DFT results

| Crystal | Case | Theory | Remark | Defect formation energy at the valence band maximum (q = +6) [eV] |
|---|---|---|---|---|
| beta-Ga₂O₃ | C incorporated on the O sublattice, Wyckoff 4i, first shell of 3 Ga, mean neighbour distance 1.87 Å, at the chemical-potential limit most favourable to the defect (C: 0 eV, O: -3.37 eV, zero = pure element) | r2SCAN with HSE06 band edges | an unsure finite-size correction; not checked against measurements | -6.83 |